crystal, space group, system, theory, remark, result
Hf3Zr3ZnBi2, P31m, "neutral Hf-on-Bi antisite, 27-atom cell", HISS, -, density of states within about 0.4 eV of the Fermi level 0.486 states/eV per atom
PtAg5, P4/mmm, "neutral Ag vacancy (site 2 of 3), 24-atom cell", DFT-PBEsol, -, density of states within about 0.4 eV of the Fermi level 0.394 states/eV per atom
CuSbAs2, I-42d, "Bi_Sb, 1 in 8", DFT-PBEsol, -, density of states within about 0.4 eV of the Fermi level 0.268 states/eV per atom
YMn8Fe4, I4/mmm, "neutral Va_Mn (10-fold site), 26-atom cell", DFT-PBEsol, doubtful: it relaxed to a cell whose proportions differ from the given one's by over 8%, density of states within about 0.4 eV of the Fermi level 1.220 states/eV per atom; spin polarisation near the Fermi level -2.65 %; net spin moment of the cell 6.232 μB; largest spin moment on one atom 1.869 μB